At the r2SCAN level, monoclinic Eu(HF)(BF4)2F (P2_1/m) shows a mean electron mass of 34.00 electron masses. According to r²SCAN+rVV10, monoclinic Sr2SiTe2S2 (P2_1/m) has a mean electron mass of 0.39 electron masses. According to r2SCAN, rhombohedral BaAg6F12 (R-3m) has a mean electron mass of 1.80 electron masses. At the r²SCAN+rVV10 level, tetragonal Cs2AgPdBr5 (P4/mmm) shows a mean electron mass of 0.35 electron masses. At the r2SCAN level, monoclinic Nd5As2O10Cl (C2/m) shows a mean electron mass of 0.83 electron masses. At the r²SCAN+rVV10 level, orthorhombic Cs2LiInSb2 (Ibam) shows a mean electron mass of 0.53 electron masses. At the r²SCAN+rVV10 level, BaH2I (Fmmm) shows a mean electron mass of 0.63 electron masses. At the r2SCAN level, cubic Fr2KCrH6 (Fm-3m) shows a mean electron mass of 2.00 electron masses.